Simulation summary

* hexagonal TaN (P-6m2, hexagonal), structure type WC, shear plane (11-20), shear direction [0001], other σij = 0: DFT-r2SCAN (remark: past the first instability in r2SCAN) stiffness of the softest long-wavelength acoustic wave (at 17.5% shear strain) -10.0 GPa, stiffness of the softest long-wavelength acoustic wave (at 21% shear strain) -244.1 GPa
* CoCl2* + H* → CoCl* + HCl* reaction on Co/Si-terminated CoSi(100) predosed to 15.4 H per nm², in-plane cell area 1.17 nm²: optB88-vdW//rev-vdW-DF2 (remark: this method puts whole depositions too far uphill; the program warned about an electronic state) reaction energy (each species adsorbed separately) 0.50 eV
* amorphous In-Ga-Zn oxide (In:Ga:Zn = 3:1:2), O atom (bonded to 2 In, 1 Ga and 1 Zn; 2.30 Å from the defect) at interstitial H (charge -1; as a hydroxyl; nearest metals Ga at 2.3 Å, In at 2.6 Å, In at 2.8 Å, In at 2.8 Å and Ga at 3.0 Å): HSE06 on r²SCAN geometries (remark: such values missed their lab check; a learned potential made the glass; it may ionize in a larger cell; metals trap two of the electrons, and in HSE06 such forms are almost never as stable as charge +1) quadrupole coupling C_Q of ¹⁷O 2.63 MHz
* the gas-phase ligand exchange Ni(dmap)2 + SiH(CH3)3 → NiH(dmap) + Si(CH3)3(OCH(CH2N(CH3)2)(CH3)), dmap: 1-dimethylamino-2-propoxide: ωB97M-V//ωB97X-D3(BJ) Eckart tunneling factor at the highest transition state (100 °C, triplet path) 1, Eckart tunneling factor at the highest transition state (200 °C, triplet path) 1, Eckart tunneling factor at the highest transition state (300 °C, triplet path) 1, Eckart tunneling factor at the highest transition state (400 °C, triplet path) 1
* BN (F-43m), (100) surface, 18.0 Å slab, relaxed in the 1×1 cell, cut between atomic planes 0.90 Å apart, with B outermost on one side and N on the other, on the side cut with B outermost, for the B atom 1.77 Å below the outermost atom: DFT-r2SCAN (remark: may depend on the slab's thickness) outward displacement from the bulk site -0.01 Å, lateral displacement from the bulk site 0.00 Å, Bader charge 2.24 e, shortest B-N distance 1.557 Å, atomic magnetic moment 0.03 μB
* bare Mo(110), C atom (bonded to H, 2 C and Mg, and to Mo of the surface; one of 2 alike) of intact adsorbed MgCp2, coverage 0.89 per nm²: RPBE ΔSCF on r²SCAN+rVV10 geometries (remark: its lab check passed, but had no case like this; partly dissociated, with a bond stretched by over 18%) core-level C 1s binding energy (from the Fermi level, calibrated to one measured line) 284.29 eV
* interfacial Cr at coincident Mo(001)/TiN(001), solute on the most compressed Mo site, one per 0.79 nm², 8:9 cell match, 45° rotation, TiN strain -0.7% and -0.7%: DFT-r2SCAN (remark: not checked against measurements; an idealized interface, with no sites tried inside the TiN) segregation energy from a substitutional site in bulk Mo (negative if bound) -0.63 eV
* complex between the products AlBrCl2 and HCl of the gas-phase AlCl3 + HBr protolysis, in the singlet electronic state: PW6B95-D3(BJ)//ωB97X-D3(BJ) (remark: not checked against measurements) enthalpy at 298 K relative to the separated reactants -33.6 kJ/mol
* clean rutile SnO2(110) surface, ligand transfer O* + Hacnac → O-H* + acnac* (acnac = 4-iminopent-2-en-2-olate), which hands acnac to a top Sn atom (originally bonded to 5 O), surface area of 1.29 nm² per cell: transition-state theory on r²SCAN+rVV10 (remark: not checked against measurements; sensitive to the slab's thickness) log10 of the rate constant of crossing the barrier in s⁻¹ (from the adsorbed state, 150 °C) 10.7, log10 of the rate constant of crossing the barrier in s⁻¹ (from the adsorbed state, 250 °C) 11.1, log10 of the rate constant of crossing the barrier in s⁻¹ (from the adsorbed state, 350 °C) 11.3
* amorphous In-Zn mixed oxide with a molar In-to-Zn ratio of 1:3, In atom (bonded to 5 O; to 4 O without the defect; 2.82 Å from the defect) at two interstitial H from a split H2 (charge 0; as one H on metal and a hydroxyl; the metals nearest to either H are Zn at 1.6 Å, Zn at 1.7 Å, Zn at 2.5 Å, Zn at 2.5 Å and In at 2.7 Å): DFT-r2SCAN (remark: not checked against measurements; a learned potential made the glass; includes a lasting rearrangement of the glass; with the core hole its sign may differ) initial-state In 1s binding-energy shift (relative to its element's mean in the defect-free film) 0.23 eV, initial-state In 1s binding-energy shift (relative to the same atom without the defect) -0.06 eV
* a-In–Ga–Zn–O with cation ratio In:Ga:Zn = 2:1:3, O atom (bonded to 3 In and 1 Zn; 2.72 Å from the defect) at an O vacancy (charge 0; the missing O was bonded to 3 In and 1 Zn; nearest metals In at 2.2 Å, In at 2.3 Å, Zn at 2.4 Å, Zn at 3.2 Å and Zn at 3.2 Å): DFT-r2SCAN (remark: such values missed their lab check; a learned potential made the glass; it may ionize in a larger cell; includes a lasting rearrangement of the glass) quadrupole coupling C_Q of ¹⁷O 2.97 MHz, field-gradient asymmetry η 0.11
* tetragonal BaTiO3 (P4mm), Cd on Ba's site: DFT-HSE06 (remark: the perfect host is probably unstable at 0 K) lowest stable charge 0.00 e
* amorphous In-Zn mixed oxide with a molar In-to-Zn ratio of 1:2, O atom (bonded to 1 In and 3 Zn; 3.02 Å from the defect) at an O vacancy holding one H (charge -1; as H on metal; the missing O was bonded to 4 Zn; nearest metals Zn at 1.8 Å, Zn at 1.8 Å, Zn at 2.0 Å, Zn at 2.1 Å and Zn at 2.9 Å): LAK on r²SCAN geometries (remark: such values missed their lab check; a learned potential made the glass; it may ionize in a larger cell; metals trap two of the electrons, and in HSE06 such forms are almost never as stable as charge +1) quadrupole coupling C_Q of ¹⁷O 1.29 MHz
* gaseous NiMe2(tmeda)⁻, doublet, in loosely held pieces, anion of: dimethyl(tetramethylethylenediamine)nickel: ωB97X-D3(BJ) shortest Ni-C distance 1.999 Å, shortest Ni-N distance 4.218 Å
* a-In–Ga–Zn–O with cation ratio In:Ga:Zn = 3:1:1, In atom (with a share of the trapped electrons; neighbours O at 2.16, 2.18, 2.31 and 2.57 Å; nearest metal Zn at 2.68 Å; 2.62 Å from the defect) at an O vacancy holding one H (charge -1; as H on metal; the missing O was bonded to 2 In and 2 Zn; nearest metals Zn at 1.8 Å, Zn at 1.9 Å, In at 2.1 Å, In at 2.6 Å and Zn at 3.7 Å): LAK ΔSCF on r²SCAN geometries (remark: not checked against measurements; a learned potential made the glass; it may ionize in a larger cell; metals trap two of the electrons, and in HSE06 such forms are almost never as stable as charge +1; without the cell's charged background, about 0.2 eV higher per unit of positive charge) core-level In 3d binding-energy shift (relative to its element's mean in the defect-free film) -0.71 eV
* amorphous In-Ga mixed oxide with a molar In-to-Ga ratio of 1:1, Ga atom (bonded to 4 O; 1.79 Å from the defect) at an O vacancy (charge +2; the missing O was bonded to 1 In and 2 Ga; nearest metals Ga at 1.7 Å, Ga at 1.8 Å, In at 2.1 Å, Ga at 2.9 Å and Ga at 3.2 Å): HSE06 on r²SCAN geometries (remark: such values missed their lab check; a learned potential made the glass; includes a lasting rearrangement of the glass) quadrupole coupling C_Q of ⁷¹Ga -12.8 MHz
* AlN, vacancy-silicon pair (v_N–Si_Al), net spin moment: 1 μB for charge -1, 0 μB for charge -2, metastable defect configuration for charge -2: DFT-r2SCAN (remark: one charge is never the lowest (negative U); a lower electronic state was found; such barriers missed their lab check, and real ones can be far lower) classical capture barrier from the configuration-coordinate curves (electron capture at charge -1) 0.14 eV, Marcus capture barrier (electron capture at charge -1) 0.14 eV
* gaseous OsOCl3, name: trichlorooxoosmium: G0W0@ωB97X-D3(BJ)//ωB97X-D3(BJ) (remark: not checked against measurements) binding energy of occupied level 7 (counted from the highest, with levels of like energy grouped) 13.4 eV, binding energy of occupied level 8 (counted from the highest, with levels of like energy grouped) 14.0 eV, binding energy of occupied level 9 (counted from the highest, with levels of like energy grouped) 14.3 eV, binding energy of occupied level 10 (counted from the highest, with levels of like energy grouped) 14.5 eV, binding energy of occupied level 11 (counted from the highest, with levels of like energy grouped) 14.8 eV, binding energy of occupied level 12 (counted from the highest, with levels of like energy grouped) 15.0 eV
* rock-salt CaO with 8 Ba for Ca in 16 formula units, one quasi-random cell, stress-free, space group P1, pseudocubic axes a ≤ b ≤ c: DFT-PBEsol (remark: not checked against measurements) lattice constant a 5.142 Å, lattice constant b 5.144 Å, lattice constant c 5.209 Å, volume per formula unit 34.44 Å³, largest deviation of a cell angle from 90° 0.8 degrees
* H-terminated Si0.5Ge0.5(100)-(2×1) (one H per dimer atom), loss peak (mostly the Si-H stretch of SiH bonded to two Ge and Si) in the infrared difference spectrum (after less before, reacting groups only, field normal to the surface, 20 cm-1 line width) of the step Si-H* + MoO2Cl2 → Si-MoO2Cl* + HCl, in-plane cell area of 1.2 nm²: r²SCAN+rVV10 (remark: not checked against measurements; one random arrangement of the alloy; the product may have lower forms) infrared intensity lost (per cell, as that of one line of the same height) 19 km/mol
* Cu2O (Pn-3m), Na on Cu's site next to Zn on Cu's site, charge +1, atom: Zn with 2 O at 1.83 to 1.86 Å, part of the defect: r²SCAN ΔSCF (remark: such values missed their lab check, which had only other elements) initial-state part of the Zn 2p shift (relative to Zn on Cu's site at charge +1) -0.28 eV
* H atom adsorbed on Rh(211) at a Cl precoverage of 5.6 nm⁻², in-plane cell area 1.07 nm²: optB88-vdW//rev-vdW-DF2 (remark: the same calculation in rev-vdW-DF2 missed its lab check on clean surfaces) formation energy (against H2(g)) -0.34 eV, change in adsorption energy from the clean surface (positive if weaker) 0.18 eV
* C interstitial near the Al2O3/4H-SiC(0001) interface, 0.7 Å into the amorphous Al2O3 from interface 1, the Si face, (0001), of 4H-SiC against Al2O3, bonded to 1 C + 3 Si at charge +2, bonded to 4 Si at charge -2, Fermi level at the VBM of 4H-SiC, against graphite: DFT-HSE06 (remark: one site in one model; includes a wider rearrangement of the stack; the defect moves or rebonds away from this site; not converged with the cell's size; not checked against measurements) formation energy (charge -1) 6.91 eV, formation energy (charge -2) 7.91 eV
* SiH2Cl2* → SiHCl2* + H* step on a NiSi(111) slab with Ni/Si termination and 1.9 Me-amd per nm² already adsorbed, 1.54 nm² cell, Me-amd: N,N'-dimethylacetamidinate: r²SCAN+rVV10//rev-vdW-DF2 (remark: the same calculation in rev-vdW-DF2 missed its lab check on clean surfaces' barriers; the layer rearranges into a higher form than its reference, and a lower one may exist; the barrier may be too high, as the path starts above the reactants' lowest state; the search may have missed a lower arrangement of the layer; the saddle is mainly another motion than the bond's breaking) reverse activation barrier from the separately adsorbed products 1.73 eV